Simulation summary

PBEsol ΔSCF on r²SCAN+rVV10 geometries run on bare W(110), surface W atom (bonded to 10 W, and to N of the adsorbate; 0.1 Å above the adsorbate-free surface's top heavy atom) beside reacted SiMe3(NHSiMe3) (split into C5H16NSi2 (on W) and CH3 (on W)), coverage 0.88 per nm² (remark: its lab check passed, but had no case like this; other products may be lower) finished: EB(W 4f7/2) (EF = 0, calibrated to one experimental line) = 31.32 eV, ΔBE(W 4f7/2) vs. the substrate peak = -0.07 eV